DFT results

formula & symmetry & method & result \\
\hline
AuK8I3Br4 & R-3m, No. 166 & r2SCAN+rVV10 & K 3p PDOS per atom integrated over occupied states 6.0; mean energy of the filled potassium 3p states measured from the valence band edge -12.53 eV; Au 5d PDOS per atom integrated over occupied states 10; mean energy of the filled gold 5d states measured from the valence band edge -0.87 eV; I 5p PDOS per atom integrated over occupied states 5.7; mean energy of the filled iodine 5p states measured from the valence band edge -0.94 eV \\
TlAgSnF6 & P312 & DFT (r2SCAN) & Tl 6s PDOS per atom integrated over occupied states 1.9; mean energy of the filled thallium 6s states measured from the valence band edge -2.21 eV; Tl 6p PDOS per atom integrated over occupied states 0.3; mean energy of the filled thallium 6p states measured from the valence band edge -3.95 eV; Ag 4d PDOS per atom integrated over occupied states 10; mean energy of the filled silver 4d states measured from the valence band edge -0.51 eV \\
Al4AgPt3La2 & P-4m2, No. 115 & DFT (r2SCAN) & La 5d PDOS per atom integrated over occupied states 2.1; La 5d-band center vs. EF (occupied states) -2.44 eV; La 4f PDOS per atom integrated over occupied states 0.2; La 4f-band center vs. EF (occupied states) -1.93 eV; Pt 5d PDOS per atom integrated over occupied states 9.0; Pt 5d-band center vs. EF (occupied states) -3.64 eV \\
Zn2PtZr & Cmcm, No. 63 & DFT (r2SCAN) & Zr 4d PDOS per atom integrated over occupied states 3.3; Zr 4d-band center vs. EF (occupied states) -2.25 eV; Pt 5d PDOS per atom integrated over occupied states 9.1; Pt 5d-band center vs. EF (occupied states) -3.74 eV; Zn 3d PDOS per atom integrated over occupied states 9.9; Zn 3d-band center vs. EF (occupied states) -7.40 eV \\